DFT results

r²SCAN+rVV10 on r²SCAN geometries gives cleavage through a sheet of Cd on Ru sites in the (0001) plane of Ru [P63/mmc] (3.95 Cd per nm² or 1 per 4 primitive cells of the plane, neutral cell, cut between atomic planes 2.13 Å apart) (remark: not checked against measurements; r2SCAN probably overstates the clean faces' magnetism) a change in the rigid work of separation per Cd atom (from the pure crystal's) of -1.85 eV, a peak traction (in rigid separation, estimated at r2SCAN's peak opening) of 34.7 GPa and a relative change in the peak traction (from the pure crystal's, estimated at r2SCAN's peak opening) of -17.4 %.